DFT results

| Formula | Space group | System | Method | Result |
|---|---|---|---|---|
| NaTl-type LiZn | Fd3̄m, #227 | (111) face, 14.0 Å thick | DFT (PBE) | surface energy per unit area 1.3 J/m^2 |
| intermetallic Ni₃Fe | - | film with its surfaces parallel to the (111) planes, thickness ~10 Å, Co replacing the outermost Ni atoms | DFT (PBE) | total magnetic moment per atom 1.5 Bohr magnetons per atom |
| VNbO₄ (vanadium niobium oxide) | P2₁, #4 | neutral O-site vacancy (v_O) (site 3 of 4), 36 atoms per supercell | DFT (PBEsol) | average outward relaxation of the first-neighbor shell around the defect 0.231 Å; maximum displacement of a host atom from its unrelaxed position 0.337 Å |
| CoNiSi4 | C2/m | (001) surface, 19.3 Å film | PET-OMat-S (machine-learned potential) | surface energy per unit area 1.6 J/m^2 |